First-principles data

Formula & Symmetry & Theory & E_f [eV atom⁻¹] & measured \\
\hline
cubic lead(II) titanate & Pm3̄m, no. 221 & PBEsol & -2.35 & PbTiO3 (macedonite, P4mm): formation enthalpy = -1198.7 kJ/mol (298.15 K) \\